formula & space group & theory & magnetization M [μ_B/atom] \\
\hline
Al2Zr3 & P42/mnm, tetragonal & DFT-PBEsol & 0.00 \\